When LaYSc2O6 in Pmn21 is calculated with DFT-PBEsol, the CBM effective mass is 1.77 m0.
We ran DFT-PBEsol on a neutral He interstitial in CaPdAs2 in P21/m (32-atom cell, from the pure elements) and found that its defect formation energy is 1.13 eV.
When H1 In1 O3 S1 in P-1, #2 is calculated with vdW-DF-cx, the E_form is -1.07 eV per atom.
When Lu substituting for Cd in chalcopyrite CdGeAs2 in I-42d (1 in 8) is calculated with DFT-HSE06 (remark: doubtful: it includes the strain energy of another functional's geometry), the substitutional energy is -0.48 eV.
When a thin film exposing the (10-10) face of barium oxide (~8 Å thick) is calculated with PBEsol+SOC, the calculated VBM–CBM gap is 1.71 eV.
We ran DFT-PBEsol on S1 Se2 Sn2 Te1 in Imm2, #44 and found that its N(E) within ~0.4 eV of EF is 0.218 states/eV per atom, its G_VRH is 18.08 GPa, its Hill-averaged Young's modulus is 46.16 GPa, its Hill-averaged Poisson ratio is 0.276, its speed of sound (longitudinal, polycrystalline) is 3.207 km/s and its polycrystalline transverse sound velocity is 1.783 km/s.
We ran DFT-r2SCAN on a Ti atom occupying a Sc lattice site in Hf1 Ir2 Sc1 in P4/mmm, #123 (1-in-8 replacement) and found that its lattice parameter along the a axis is 3.116 Å, its lattice constant c is 6.957 Å, its average distance from the dopant site to its 14 nearest neighbors is 2.964 Å and its relative change in mean atomic volume is -0.896 %.
When a Cr atom occupying a Ni lattice site (4-fold site) in Mo3 Ni2 O8 in P6_3mc, #186 (1-in-4 replacement) is calculated with PBEsol+SOC (remark: doubtful: the moment doesn't fit the electron count, so bands are partly filled on this k-mesh), the cell spin magnetic moment is 9.025 Bohr magnetons, the largest atomic spin magnetic moment is 3.073 Bohr magnetons and the highest atom-resolved orbital moment mL in absolute value is 0.202 Bohr magnetons.